{"compound": "In2GaN3", "space_group": "Cc", "system": "neutral Li interstitial (Li_i), supercell size: 36 atoms", "method": "DFT-HSE06", "calculated widest DOS gap near the Fermi level E_F [eV]": 1.144, "calculated energy of the lowest unoccupied state relative to the highest occupied state [eV]": 0.000}
{"compound": "MgZrZnSn", "space_group": "P-1", "method": "DFT-PBEsol", "lattice parameter a [Å]": 4.147, "cell parameter along the b axis [Å]": 4.247, "c [Å]": 4.340, "crystal density [g/cm³]": 6.509, "mean distance to the closest neighbouring atom [Å]": 2.967, "avg. distance from Zr to its 12 NNs [Å]": 3.002}